HSE06 hybrid DFT gives Ca2MgSi2O7 (P-421m) a calculated lowest direct band-gap energy E$_{dir}$ of 6.745 eV.

SCAN predicts that orthorhombic Sb$_{2}$TeO$_{6}$ (Aea2) has a calculated lowest direct band-gap energy E$_{dir}$ of 0.920 eV.